[DFT (r2SCAN)] rhombohedral Bi6SeO12 in R-3: frequency of the most intense IR-active phonon = 242 1/cm, integrated molar absorption coefficient of the strongest IR band = 3638 km/mol, total intensity of the IR-active modes = 20806 km/mol, highest infrared-active longitudinal optical mode frequency = 651 1/cm
[PBEsol on HSE06 bands] β-yttrium trifluoride, mobile electrons (remark: Along at least one direction, the mobility isn't converged; At their thermal speed the carriers would travel less than 0.5 nm between collisions, so transport in bands, which the calculation assumes, doesn't hold): charge-carrier drift mobility μ at a temperature of 300 K = 1.4 cm² V⁻¹ s⁻¹, 300 K thermoelectric weighted mobility (μW) = 27 cm² V⁻¹ s⁻¹, diffusion coefficient D at 300 K = 0.036 cm²/s, transport relaxation time τ at 300 K = 2.4 fs, conductivity effective mass at 300 K = 3.0 mₑ, m*_DOS (all valleys, 300 K) = 7.2 mₑ